DFT results

| Compound | Method | Remark | Ground-state spin multiplicity |
|---|---|---|---|
| gaseous RhH(PH2)Cl3 | ωB97M-V//ωB97X-D3(BJ) | a ground state's spin is unsure; a species has a lower, rearranged form | 1 |
| gaseous ReCl4I | ωB97M-V//ωB97X-D3(BJ) | - | 3 |